At the DFT (r2SCAN) level, Ga₄Zn₃CuY₂ in P4̄m2 shows a DOS(EF) of 0.32 per eV per atom.
At the DFT (r2SCAN) level, CrNi4Rh in P-1 shows an enthalpy of formation of 0.1 eV/atom.